Compound & Symmetry & System & Functional & Remark & Fermi contact hyperfine coupling of ²⁰⁹Bi [MHz] & Anisotropic ²⁰⁹Bi hyperfine constant b (A∥ = a + 2b) [MHz] \\
\hline
rutile SnO2 & P42/mnm & Bi_Sn center, charge 0, spin 1/2, about D2h symmetry, nucleus: Bi with 6 O at 2.16 to 2.18 Å, part of the defect and with the most spin & PBEsol on HSE06 geometries & the isotropic part lacks core polarization & 22563 & -3.34 \\